{"compound": "a-InGaZnO4 cooled at a rate of 3 × 10¹² K/s", "system": "In atom (bonded to 6 O at 2.04 to 2.54 Å), defect-free, quenched sample 8", "method": "r2SCAN with semicore states", "remark": "such values missed their lab check, which had only other elements; a learned potential made the glass", "indium-115 quadrupolar coupling C_Q [MHz]": 397}
{"compound": "non-crystalline In–Ga–Zn oxide with [In]:[Ga]:[Zn] = 3:1:2", "system": "In atom (neighbours O at 2.09, 2.11, 2.12, 2.15 and 2.20 Å; nearest metal Zn at 3.01 Å; 2.45 Å from the defect) at an O vacancy (charge +2; the missing O was bonded to 2 In and 1 Ga; nearest metals In at 2.2 Å, In at 2.5 Å, Ga at 3.0 Å, Ga at 3.1 Å and In at 3.3 Å)", "method": "LAK on r2SCAN geometries", "remark": "such values missed their lab check, which had only other elements; a learned potential made the glass; includes a lasting rearrangement of the glass", "indium-115 quadrupolar coupling C_Q [MHz]": 278, "η (EFG)": 0.74}
{"compound": "amorphous In-Ga-Zn oxide (In:Ga:Zn = 5:1:3)", "system": "In atom (bonded to 5 O; 3.57 Å from the defect) at an O vacancy (charge 0; the missing O was bonded to 3 In and 1 Zn; nearest metals In at 1.7 Å, In at 1.8 Å, In at 2.7 Å, Zn at 2.7 Å and In at 3.6 Å)", "method": "LAK on r2SCAN geometries", "remark": "such values missed their lab check, which had only other elements; a learned potential made the glass", "indium-115 quadrupolar coupling C_Q [MHz]": -285}
{"compound": "amorphous In-Ga oxide (In:Ga = 1:2)", "system": "In atom (bonded to 6 O at 2.09 to 2.24 Å), defect-free, quenched sample 1", "method": "r2SCAN", "remark": "such values missed their lab check, which had only other elements; a learned potential made the glass", "indium-115 quadrupolar coupling C_Q [MHz]": 169, "η (EFG)": 0.81}
{"compound": "non-crystalline In–Ga–Zn oxide with [In]:[Ga]:[Zn] = 4:2:3", "system": "In atom (bonded to 5 O; 3.78 Å from the defect) at interstitial H (charge +1; as a hydroxyl; nearest metals Zn at 2.5 Å, In at 2.6 Å, Ga at 2.6 Å, In at 3.3 Å and Ga at 3.4 Å)", "method": "HSE06 on r2SCAN geometries", "remark": "such values missed their lab check, which had only other elements; a learned potential made the glass; includes a lasting rearrangement of the glass", "indium-115 quadrupolar coupling C_Q [MHz]": 222}
{"compound": "non-crystalline In–Ga–Zn oxide with [In]:[Ga]:[Zn] = 2:1:1", "system": "In atom (bonded to 6 O; 2.84 Å from the defect) at interstitial H (charge +1; as a hydroxyl; nearest metals In at 2.6 Å, Ga at 2.6 Å, In at 2.7 Å, Ga at 2.8 Å and In at 2.8 Å)", "method": "HSE06 on r2SCAN geometries", "remark": "such values missed their lab check, which had only other elements; a learned potential made the glass", "indium-115 quadrupolar coupling C_Q [MHz]": 164}
{"compound": "non-crystalline In–Ga–Zn oxide with [In]:[Ga]:[Zn] = 2:1:2", "system": "In atom (bonded to 5 O; to 6 O without the defect; 2.39 Å from the defect) at an O vacancy holding one H (charge +1; as H on metal; the missing O was bonded to 3 In and 1 Zn; nearest metals Zn at 1.8 Å, In at 2.2 Å, In at 2.4 Å, In at 2.6 Å and In at 3.2 Å)", "method": "HSE06 on r2SCAN geometries", "remark": "such values missed their lab check, which had only other elements; a learned potential made the glass", "indium-115 quadrupolar coupling C_Q [MHz]": 301}
{"compound": "non-crystalline In-Ga oxide of metal composition In:Ga = 3:1", "system": "In atom (bonded to 5 O; to 6 O without the defect; 2.96 Å from the defect) at interstitial H (charge -1; as a hydroxyl; nearest metals In at 2.5 Å, In at 2.5 Å, In at 2.8 Å, In at 3.0 Å and In at 3.1 Å)", "method": "HSE06 on r2SCAN geometries", "remark": "such values missed their lab check, which had only other elements; a learned potential made the glass; it may ionize in a larger cell; metals trap two of the electrons, and in HSE06 such forms are almost never as stable as charge +1; includes a lasting rearrangement of the glass", "indium-115 quadrupolar coupling C_Q [MHz]": -273}